DFT results

| crystal | symmetry | system | functional | remark | axial ⁹¹Zr hyperfine coupling b (A∥ = a + 2b) [MHz] |
|---|---|---|---|---|---|
| monoclinic ZrO2 | P21/c | Os on Zr's site, charge -1, spin 1/2, about C1 symmetry, nucleus: Zr with 7 O at 2.06 to 2.26 Å, 3.19 Å from the atom with the most spin | r²SCAN on HSE06 geometries | hardly checked against measurements for such a metal; the isotropic part lacks core polarization; in a test radical the isotropic part was over 25% off the all-electron value | -0.58 |